First-principles data

| Formula | Case | Theory | Remark | ⟨ECoN⟩ of La | Mean La–ligand bond length [Å] | Mean net atomic charge of La from Bader analysis [e] | Shortest La–La distance [Å] | d$_{min}$(La–V_O) [Å] | Mean change in the vectors of bonds distant from the dopant sites [Å] |
|---|---|---|---|---|---|---|---|---|---|
| unsupported 6-cation-layer (111) slab cleaved from ferroelectric o-Hf$_{0.5}$Zr$_{0.5}$O$_2$ (Pca21) | P ∥ c, Hf/Zr layer-ordered, 1×2 supercell, passivated by 2 OH⁻ on the +P face and 2 H⁺ on the −P face, 2 La_Hf + 1 V_O per 91 Å², dopants in the central layers | r2SCAN+rVV10 | not checked against measurements | 6.8 | 2.407 | 2.13 | 6.09 | 1.84 | 0.03 |